According to r2SCAN+rVV10, a freestanding sheet of CuTlSe (space group P4/nmm, No. 129) (1 ML) has an electron affinity (EA) of 2.39 eV.